reaction Ru(EtCp)* + O* → Ru(cyclo[C(CHCH3)CHCHCHCH])* + OH* on Ru(10-11) | harmonic transition-state theory on optB88-vdW//rev-vdW-DF2 (remark: the same calculation in rev-vdW-DF2 missed its lab check on barriers; an adsorbate's ring lies on the surface, and has nearly left its metal; the barrier may be too low, as DFT didn't follow the whole path) | log₁₀(k_−1/s⁻¹), reverse step, per site with θ = 1 for each reacting adsorbate, T = 300 °C 3.4